{"compound": "Ba2Zn3In4Sn", "space_group": "P-4m2", "method": "rMS-RPBEl", "density of states within about 0.4 eV of the Fermi level [states/eV per atom]": 0.383}
{"compound": "NbZrSe2Te2", "space_group": "P2/m", "method": "DFT-LDA", "density of states within about 0.4 eV of the Fermi level [states/eV per atom]": 0.559}
{"compound": "PtPS", "space_group": "P213", "method": "MN12-L", "density of states within about 0.4 eV of the Fermi level [states/eV per atom]": 0.460}
{"compound": "RhCu8", "space_group": "I4/mmm", "system": "Pt substituting for Cu (next to 10 Cu and 2 Rh), 1 in 24", "method": "GGA-PBEsol", "density of states within about 0.4 eV of the Fermi level [states/eV per atom]": 0.523}
{"compound": "GaIn2BSb4", "space_group": "Pmm2", "system": "neutral Ga on the In site, 32-atom cell", "method": "r2SCAN meta-GGA", "density of states within about 0.4 eV of the Fermi level [states/eV per atom]": 0.057}
{"compound": "Y2IrNiB2N2", "space_group": "P-4m2", "method": "TASK", "density of states within about 0.4 eV of the Fermi level [states/eV per atom]": 0.271}
{"compound": "VTa2TiC3", "space_group": "R3m", "system": "Si-for-C substitution (next to 3 Ta and 3 V), 1 in 12", "method": "r2SCAN meta-GGA", "remark": "doubtful: the average over energy may be far from the value at the Fermi level itself, and can even change the other way", "density of states within about 0.4 eV of the Fermi level [states/eV per atom]": 0.519}
{"compound": "CaIrPtSi2", "space_group": "P4/nmm", "system": "neutral Ca vacancy, 30-atom cell", "method": "rMS-RPBEl", "density of states within about 0.4 eV of the Fermi level [states/eV per atom]": 0.377}
{"compound": "SnPt7", "space_group": "Fm-3m", "system": "Ir-for-Pt substitution (next to 12 Pt), 1 in 28", "method": "GGA-PBEsol", "density of states within about 0.4 eV of the Fermi level [states/eV per atom]": 0.972}
{"compound": "Hf3S2SeTe3", "space_group": "Cm", "method": "rVV10", "density of states within about 0.4 eV of the Fermi level [states/eV per atom]": 0.204}
{"compound": "Al10Ag5Cd", "space_group": "Cm", "system": "close pair", "method": "SCAN+rVV10", "density of states within about 0.4 eV of the Fermi level [states/eV per atom]": 0.327}
{"compound": "TaHf2S3Te3", "system": "P-for-Te substitution (site 2 of 3) in a sheet, 1 in 9", "method": "r2SCAN meta-GGA", "density of states within about 0.4 eV of the Fermi level [states/eV per atom]": 0.320}
{"compound": "NiPt5As", "space_group": "Pmmm", "system": "Sn-for-As substitution, 1 in 4", "method": "HSEsol", "density of states within about 0.4 eV of the Fermi level [states/eV per atom]": 0.372, "net spin moment of the cell [μB]": 0.000, "largest spin moment on one atom [μB]": 1.577}
{"compound": "Al3Ir", "space_group": "P63/mmc", "system": "Ta-for-Ir substitution, 5.56% Ta", "method": "SG4", "density of states within about 0.4 eV of the Fermi level [states/eV per atom]": 0.222}
{"compound": "CuSnS3", "space_group": "P21/m", "method": "rMS-RPBEl", "density of states within about 0.4 eV of the Fermi level [states/eV per atom]": 0.306}
{"compound": "MgYbSi", "space_group": "Pnma", "method": "HSE06 hybrid DFT", "density of states within about 0.4 eV of the Fermi level [states/eV per atom]": 0.113}
{"compound": "MnBa3Sb2O6", "space_group": "P-3", "system": "La-for-Ba substitution (9-fold site), 1 in 9", "method": "r2SCAN meta-GGA", "density of states within about 0.4 eV of the Fermi level [states/eV per atom]": 0.159, "spin polarisation near the Fermi level [%]": 18.66, "net spin moment of the cell [μB]": 14.16, "largest spin moment on one atom [μB]": 4.218}
{"compound": "RuMg3", "space_group": "I4/mmm", "system": "neutral Ru vacancy, 32-atom cell", "method": "r2SCAN+SOC", "density of states within about 0.4 eV of the Fermi level [states/eV per atom]": 0.507}
{"compound": "Zr6PtSb2", "space_group": "P31m", "system": "Ga substituting for Sb, 1 in 12", "method": "r2SCAN meta-GGA", "density of states within about 0.4 eV of the Fermi level [states/eV per atom]": 0.704}
{"compound": "ZrNiSi", "space_group": "P4/nmm", "system": "Cu substituting for Ni, 1 in 8", "method": "GGA-PBEsol", "density of states within about 0.4 eV of the Fermi level [states/eV per atom]": 0.591}
{"compound": "Ti23SbAl8C16", "space_group": "P3m1", "method": "r2SCAN+SOC", "density of states within about 0.4 eV of the Fermi level [states/eV per atom]": 0.315}
{"compound": "Ge3C2", "space_group": "Imm2", "method": "GGA-PBEsol", "density of states within about 0.4 eV of the Fermi level [states/eV per atom]": 0.092}
{"compound": "Pt3Al", "space_group": "I4/mcm", "system": "Cr substituting for Al, 1 in 8", "method": "GGA-PBEsol", "density of states within about 0.4 eV of the Fermi level [states/eV per atom]": 0.668, "spin polarisation near the Fermi level [%]": 19.26, "largest spin moment on one atom [μB]": 2.361}
{"compound": "Zn3NiZr", "space_group": "P-1", "system": "Cd-for-Zn substitution (6-fold site), 1 in 18", "method": "BEEF-vdW", "density of states within about 0.4 eV of the Fermi level [states/eV per atom]": 0.578}